Simulation summary

With r²SCAN+rVV10, we obtain for ZnO(10-10)-supported Co_2 (clean surface, wurtzite phase) (energetically preferred flat adsorption geometry) a shortest intracluster Co–Co distance of 2.10 Å, a shortest distance to a surface O atom of 1.88 Å, a net Bader charge of the cluster of 0.56 e, a sum of the Hirshfeld spin moments of the cluster atoms of 4.2 Bohr magnetons and a metal–support adhesion energy of the whole cluster, with the free cluster held in its adsorbed shape (positive if bound) of 3.80 eV.